ωB97M-V//ωB97X-D3(BJ) run on the gas-phase dissociation PdCl2(cod)⁻ (rearranged) → PdCl(cod) + Cl⁻, cod: 1,5-cyclooctadiene (remark: not checked against measurements) finished: energy of dissociation at 0 K = 1.36 eV
r2SCAN ΔSCF run on amorphous In-Ga oxide (In:Ga = 1:5), Ga atom (neighbours O at 1.85, 1.85 and 1.95 Å; H at 1.54 Å; nearest metal In at 2.95 Å; 1.54 Å from the defect) at an O vacancy holding one H (charge -1; as H on metal; the missing O was bonded to 1 In and 2 Ga; nearest metals In at 1.8 Å, Ga at 2.0 Å, Ga at 2.2 Å, Ga at 3.3 Å and Ga at 3.5 Å) (remark: not checked against measurements; a learned potential made the glass; metals trap two of the electrons, and in HSE06 such forms are almost never as stable as charge +1; without the cell's charged background, about 0.2 eV higher per unit of positive charge) finished: Ga 2p XPS binding energy shift vs. the mean over Ga atoms in the defect-free film = -0.40 eV
r²SCAN run on amorphous ternary oxide containing gallium and zinc in a mole ratio of 2 to 1, O atom (bonded to 2 Ga and 2 Zn; 3.35 Å from the defect) at interstitial H (charge -1; as H on metal; nearest metals Ga at 1.6 Å, Zn at 1.8 Å, Ga at 3.0 Å, Ga at 3.1 Å and Ga at 3.2 Å) (remark: such values missed their lab check; a learned potential made the glass; usually not the lowest form at this charge; includes a lasting rearrangement of the glass) finished: ¹⁷O NMR quadrupolar coupling parameter C_Q = -2.85 MHz, asymmetry parameter η of the electric field gradient tensor = 0.80
r²SCAN run on O-vacancy defect with H and F added, near the a-SiO2/a-InGaZnO4 heterointerface, a-SiO2 side of interface 1, d = 1.6 Å (remark: one site in one model; includes a wider rearrangement of the stack; not checked against measurements) finished: passivation energy relative to free H and F atoms (positive for binding), charge state +2 unchanged = 8.79 eV, Eb relative to isolated H and F atoms (positive if bound), EF at the valence-band maximum of a-InGaZnO4 = 8.79 eV, Eb(H + F), free-atom reference, positive if bound, EF = E_VBM + Eg/2 of amorphous InGaZnO4 = 8.79 eV, binding energy of one H and one F atom with respect to free atoms, positive for bound, Fermi level at the amorphous InGaZnO4 conduction-band edge = 8.79 eV
r²SCAN run on hexagonal B2Hf in P6/mmm, hexagonal, interstitial Os diffusion (remark: not checked against measurements; may not be converged with the cell's size) finished: transition-state solution energy of Os, highest saddle, vs. elemental bulk Os = 13.88 eV
r²SCAN run on O vacancy with added 2 H near the interface of SiO2 on the polar faces of 4H-SiC (model 3), depth 0.8 Å in a-SiO2 from interface 1, on Si-face 4H-SiC (0001) (remark: one site in one model; the carrier is trapped on other atoms nearby; not checked against measurements) finished: binding energy of 2 H relative to free atoms (positive = bound), in charge state -1 before and after = 5.17 eV
HSE06 run on C on O's site in a stack of amorphous HfO2 between TiN(001) electrodes, 2.3 Å from the outermost electrode layer at interface 1, site with 2 Hf + 1 Ti nearest neighbours, areal density 8.6×10¹³ cm⁻² (remark: one site in one model; includes another atom's leaving its site) finished: Bader electron transfer from the defect to the electrode = -0.83, Q_Bader(C) = -1.91 e
r2SCAN with semicore states run on In2O3 in the amorphous phase, In atom (bonded to 5 O at 2.09 to 2.23 Å) (the lower in coupling of 2 such), defect-free, melt-quenched sample 7 (remark: such values missed their lab check, which had only other elements; a learned potential made the glass) finished: ¹¹⁵In NQCC (C_Q) = -185 MHz
HISS run on beta-N4Si3, B–vacancy complex (B_Si–V_N), N site surrounded by 3 Si atoms averaging 1.73 Å away, m_tot(q = +2) = 0 μB, m_tot(q = +1) = 1 μB (remark: one charge is never the lowest (negative U); such barriers missed their lab check, and real ones can be far lower) finished: electron capture barrier from Marcus theory (initial charge state +2) = 0.61 eV, Eb,p (classical, CC diagram, q = +1 before capture) = 0.00 eV, Marcus barrier height for hole trapping at the defect with charge +1 = 0.00 eV
r2SCAN+rVV10 run on SiO2(101) (α-cristobalite, 4.9 single silanols/nm²), band of the bend of OH bonded to Si (mixed with the Si-O stretch of OH bonded to Si; motion of the slab's own bonds; 2 modes per cell) at the reacting site before the step Mo(CO)6 → Mo(CO)5* + CO, 1.6 nm² surface cell (remark: not checked against measurements) finished: per-cell infrared absorption intensity for light polarized normal to the surface = 5.5 km/mol
transition-state theory on rev-vdW-DF2//r2SCAN+rVV10 run on bare Ge(100), with buckled dimers (p(2×2)), reaction MgCp2 → Mg(C5H5)* + C5H5* (dissociative adsorption), 1.28 nm² supercell (remark: r2SCAN+rVV10 missed its lab check on barriers) finished: lg(k/s⁻¹), intermediate → TS, at 100 °C = 5.3, lg(k/s⁻¹), intermediate → TS, at 200 °C = 7.0, lg(k/s⁻¹), intermediate → TS, at 300 °C = 8.1, lg(k/s⁻¹), intermediate → TS, at 400 °C = 8.9
PBEsol run on NiSi in Pnma, randomly placed Sn atoms on Si sites, 6.2 per 100 lattice sites, or 12% of the Si sites finished: mass density = 6.58 g/cm³, volume change relative to the perfect crystal with the same number of lattice sites (uncertainty at least 0.5 percentage points) = 4.7 %
BEEF-vdW on rev-vdW-DF2 geometries run on uncovered (10-10) surface of hexagonal wurtzite-type ZnO, ordered monolayer of the carboxylic acid C13H23F3O2 (R-COOH → RCOO* + H*, R = 12,12,12-trifluorododecyl, H* on a surface anion), 1-molecule cell, 2.98 molecules/nm² (remark: not checked against measurements) finished: average reaction energy per adsorbate (uncoated surface and gas as reference, negative = favourable) = -3.06 eV
r²SCAN run on CuAlP2Se6 monolayer isostructural with monolayer CuInP2S6, antipolar, alternating rows of cells oppositely polarized, at the polar structure's cell (remark: not checked against measurements) finished: energy difference ΔE vs. the polar structure = -81.6 meV per 10-atom cell
RPBE run on fcc Ir Σ3(111)[1-10] symmetrical tilt grain boundary with Zn solute, area per solute atom of 0.77 nm² (remark: the same calculation in r2SCAN missed its lab check) finished: energy change on moving the solute from a substitutional site in bulk Ir to the most stable segregation site = -0.19 eV
dielectric-dependent r2SCAN hybrid on r2SCAN geometries run on GaAs in F-43m, O on As's site at the Ga core of the Lomer edge dislocation, Burgers vector 1/2⟨110⟩, line along ⟨110⟩, glide plane (001), core structure: 5/7 ring, one defect per 16.0 Å of line (remark: the same calculation in r2SCAN missed its lab check in Si; includes the potential of a charged line, which depends on the cell; the crystal between the cell's cores is strongly sheared) finished: segregation energy to the dislocation for charge state +1, sign chosen so that positive means attraction = 1.90 eV